## TbNi4As2 (space group P42/mnm, no. 136)
DFT-r2SCAN results
optical absorption per unit volume of a small spherical particle in water between 400 and 700 nm: 20 μm²/μm³
optical absorption per unit volume of a small spherical particle in water between 700 and 1350 nm: 6.6 μm²/μm³

## La2ScRh4Ga3 (space group P-4m2, no. 115)
DFT-r2SCAN results
optical absorption per unit volume of a small spherical particle in water between 400 and 700 nm: 14 μm²/μm³
optical absorption per unit volume of a small spherical particle in water between 700 and 1350 nm: 5.3 μm²/μm³

## Pd8Te2Se (space group C2/m, no. 12)
DFT-r2SCAN results
optical absorption per unit volume of a small spherical particle in water between 400 and 700 nm: 17 μm²/μm³
optical absorption per unit volume of a small spherical particle in water between 700 and 1350 nm: 5.6 μm²/μm³

## Nb6Ni16Ge7 (space group Fm-3m, no. 225)
DFT-r2SCAN results
optical absorption per unit volume of a small spherical particle in water between 400 and 700 nm: 13 μm²/μm³
optical absorption per unit volume of a small spherical particle in water between 700 and 1350 nm: 4.3 μm²/μm³

## YMgRhAu (space group F-43m, no. 216)
DFT-r2SCAN results
optical absorption per unit volume of a small spherical particle in water between 400 and 700 nm: 31 μm²/μm³
optical absorption per unit volume of a small spherical particle in water between 700 and 1350 nm: 4.2 μm²/μm³

## Y2Pd15Ag2 (space group R-3m, no. 166)
DFT-r2SCAN results
optical absorption per unit volume of a small spherical particle in water between 400 and 700 nm: 17 μm²/μm³
optical absorption per unit volume of a small spherical particle in water between 700 and 1350 nm: 4.8 μm²/μm³

## YMgIn (space group P63/mmc, no. 194)
DFT-r2SCAN results
optical absorption per unit volume of a small spherical particle in water between 400 and 700 nm: 17 μm²/μm³
optical absorption per unit volume of a small spherical particle in water between 700 and 1350 nm: 6.6 μm²/μm³

## Y2TiAlN (space group P4/mmm)
DFT-r2SCAN results
optical absorption per unit volume of a small spherical particle in water between 400 and 700 nm: 15 μm²/μm³
optical absorption per unit volume of a small spherical particle in water between 700 and 1350 nm: 4.4 μm²/μm³